Calculated properties

At the HSE06 on r2SCAN+rVV10 geometries level, polar orthorhombic (Pca21) Hf0.5Zr0.5O2 with Mg on 3.12% of the cation sites and compensating vacancies on 1.56% of the O sites (stress-free, one quasi-random Zr16Hf15MgO63 cell, lowest unconstrained path found for polarization reversal in 32 formula units) shows a calculated band gap (at the transition state) of 5.67 eV.